formula; case; functional; Hf-O bond length (min) [Å]; max. Hf-O bond distance [Å]; bond length between surface Hf and adsorbate C [Å]
clean monoclinic HfO2(-111) slab; "surface Hf atom (bonded to 6 O, and to C of the adsorbate; 0.8 Å below the adsorbate-free surface's top heavy atom) beside intact adsorbed InMe3, adsorption density 0.76 nm⁻²"; r2SCAN+rVV10; 2.07; 2.26; 2.63